First-principles data

| crystal | symmetry | case | method | remark | result |
|---|---|---|---|---|---|
| Fe12PtPd3 | Im-3m | - | DFT-r2SCAN | - | density of states within about 0.4 eV of the Fermi energy 0.876 states/eV per atom; spin polarisation of the electronic states near the Fermi level -73.14 %; largest on-site spin moment 3.083 Bohr magnetons |
| LaY3Hf3ZrO14 | R-3m | - | DFT-PBEsol | - | excess enthalpy over a mechanical mixture of R-3m LaY3Hf4O14 and R-3m LaY3Zr4O14 0.683 meV/atom |
| Ti2TaZn | P4/mmm | - | DFT-r2SCAN | - | cell parameter a 3.205 Å; unit-cell parameter c 6.451 Å; D_calc 8.575 g/cm^3; average nearest-neighbor distance ⟨dNN⟩ 2.772 Å; minimum distance between any two atoms 2.764 Å |
| LiSeAsS | Cm | silicon substitutional on arsenic (Si_As), 1 in 8 | DFT-HSE06 | - | calculated energy of the lowest unoccupied state relative to the highest occupied state 0.000 eV |
| TiCo3Al2 | P4/mmm | (110) face, 4.1 Å film | DFT (LDA) | - | density of states within about 0.2 eV of the Fermi energy 1.189 states/eV per atom; spin polarisation of the electronic states near the Fermi level -13.40 %; largest on-site spin moment 0.150 Bohr magnetons |
| Co2CuAl3 | P4/mmm | (101) face, 13.4 Å film | HSE12s | doubtful: the cells may be in different spin or electronic states, so their differences needn't come from the stated change | work function Φ 3.9 eV |
| Mg2Ir5CuB2 | P4/mbm | platinum substitutional on iridium (Pt_Ir) (4-fold site), 1 in 20 | optPBE-vdW | doubtful | density of states within about 0.4 eV of the Fermi energy 0.481 states/eV per atom |
| Zr2ZnSi | Amm2 | (010) face, 3.8 Å film | DFT-HSE06 | - | density of states within about 0.2 eV of the Fermi energy 0.575 states/eV per atom |